Calculated properties

Compound; Space group; Method; Remark; Formation energy [eV per atom]
NaCu₃Te₂; R3̄m, rhombohedral; r2SCAN; doubtful: this method may have relaxed the cell to another structure than the given one; -0.30